First-principles data

- Ti2Ir (space group I4/mmm): LDA (remark: doubtful: it includes the strain energy of another functional's geometry) formation energy per atom -0.74 eV/atom
- In₄AuNi (space group P4/mmm): r2SCAN+rVV10 formation energy per atom -0.25 eV/atom
- Ca₂SrO₃ (space group P3̄m1): PBEsol formation energy per atom -2.97 eV/atom
- Zn4As5P3 (space group P1): r²SCAN formation energy per atom -0.24 eV/atom